DFT results

| Crystal | System | Functional | Result |
|---|---|---|---|
| aqueous-phase [Al(C10H12N2O8)]− | octahedral, singlet, ligand bound by 2 amine N and 4 carboxyl O; ligand, in any protonation state: ethylenediaminetetraacetate | B3LYP-D4/C-PCM with 12 explicit outer waters | average Al–O(carboxyl) bond length 1.877 Å; mean aluminum–amine nitrogen bond length 2.079 Å; number of hydrogen bonds donated to outer-sphere water molecules 0.00; number of solute–outer water hydrogen bonds with the solute as acceptor 9 |
| Al(C4H5NO4)(H2O)3⁺ (aq) | octahedral, singlet, ligand bound by 1 amine N and 2 carboxyl O; ligand, in any protonation state: L-aspartate | B3LYP-D4/C-PCM with 12 explicit outer waters | average Al–O(carboxyl) bond length 1.893 Å; mean aluminum–amine nitrogen bond length 2.016 Å; mean Al–O(water) bond distance 1.910 Å; number of hydrogen bonds donated to outer-sphere water molecules 8; number of solute–outer water hydrogen bonds with the solute as acceptor 4 |
| neutral complex [Al(C2O4)(OH)(H2O)3] in water | octahedral, singlet, ligand bound by 2 carboxyl O; ligand, in any protonation state: oxalate | B3LYP-D4/C-PCM with 12 explicit outer waters | average Al–O(carboxyl) bond length 1.932 Å; mean aluminum–oxygen distance for coordinated OH⁻ 1.821 Å; mean Al–O(water) bond distance 1.941 Å; number of hydrogen bonds donated to outer-sphere water molecules 6; number of solute–outer water hydrogen bonds with the solute as acceptor 7 |